Simulation summary

low-density amorphous structure of InGaZnO$_{4}$ at 5.53 grams per cubic centimetre, O atom (bonded to 2 In and 1 Zn; 2.84 Å from the defect) at an O vacancy holding two H (charge +2; as one H on metal and a hydroxyl; the missing O was bonded to 1 In, 1 Ga and 1 Zn; nearest metals Zn at 1.9 Å, In at 2.1 Å, Ga at 2.7 Å, Zn at 3.4 Å and Zn at 3.4 Å) by HSE06 on r²SCAN geometries (remark: such values missed their lab check; a learned potential made the glass; the sign means little, as η is near 1) -> ¹⁷O quadrupole coupling C_Q (eQV_zz/h) 3.73 MHz